First-principles data

Crystal, Space group, Case, Theory, Remark, Work function [eV]
zirconium diselenide, -, "P atom occupying a Se lattice site in a sheet, 12.5% P doping", RPBE, -, 5.78
orthorhombic ZrPtSi2(010) surface, Pmc2_1, 6.9 Å thick film, DFT (r2SCAN), -, 2.98
cubic iron monoaluminide(110) surface, Pm-3m, 6.2 Å thick film, DFT (r2SCAN), doubtful, 4.63
TaTiC2, P4/mmm, "(110) surface, 4.4 Å film", DFT (r2SCAN), -, 3.34
C14 zirconium dialuminide(10-10) surface, P6_3/mmc, 9.2 Å thick film, MS2, -, 3.76
Sc2AlN3, Immm, "(001) surface, 4.6 Å film", DFT-PBEsol, -, 3.25
orthorhombic ZrPtSi(001) surface, Pnma, 7.5 Å thick film, DFT-PBEsol, -, 3.96
rhombohedral AlCu(11-20) surface, R-3m, 8.2 Å thick film, DFT (LDA), -, 4.45